Computed values

We ran HSE06 (partly with r2SCAN force constants) + T-matrix and Boltzmann transport on K incorporated on the C sublattice in 4H-SiC (P6₃mc, no. 186) (4H structure, defect on C_h with net charge +1 and 2 unpaired electrons, carrier scattering not included, 1e20 defects per cm³, mean over crystal directions) (remark: the same calculation in r2SCAN missed its lab check on dopants that give free carriers; the defect's scattering is probably a little low; leaves out scattering by the defect's spin or reorientation; from a small supercell, whose images affect the defect strongly) and found that its lattice thermal conductivity κL at 300 K including only the force-constant perturbation of the defect is 200 W/(m K).
When Au incorporated on the Ga sublattice in wurtzite GaN (P6₃mc, no. 186) (q = -2, defect density 1×10²⁰ cm⁻³, without phonon-carrier scattering) is calculated with r2SCAN + T-matrix and Boltzmann transport (remark: this method missed its lab check on dopants that give free carriers; the defect's scattering is probably a little low), the κ_lat perpendicular to c at 300 K is 70.6 W/(m K) and the lattice contribution to the thermal conductivity in the c direction at 300 K is 70.1 W/(m K).
When Ir on In's site in ZnInGaO4 (R3m) (ordered model, neutral, 1e20 defects/cm³) is calculated with PBEsol (partly with r2SCAN force constants) + T-matrix and Boltzmann transport (remark: the same calculation in r2SCAN missed its lab check; the real, disordered material conducts heat much less well), the κ_lat perpendicular to c at 300 K is 24.2 W/(m K) and the lattice contribution to the thermal conductivity in the c direction at 300 K is 16.0 W/(m K).
When interstitial Li in C (Fd-3m) (neutral, 1 unpaired electron, 1e20 defects/cm³) is calculated with PBEsol (partly with r2SCAN force constants) + T-matrix and Boltzmann transport (remark: the same calculation in r2SCAN missed its lab check; leaves out scattering by the defect's spin or reorientation; from a small supercell, whose images affect the defect strongly), the κ_lat at 300 K with defect-induced IFC changes alone (defect mass set to zero) is 1040 W/(m K).
When Ta on Ga's site in zinc-blende GaAs (F-43m) (charge +1, 1 unpaired electron, no free-carrier scattering, 1e20 defects/cm³) is calculated with r2SCAN + T-matrix and Boltzmann transport (remark: this method missed its lab check on dopants that give free carriers; leaves out scattering by the defect's spin or reorientation; the force constants are rough; sensitive to a small gap between the defect's levels), the lattice thermal conductivity κL at 300 K in the mass-only approximation for defect scattering is 27.0 W/(m K).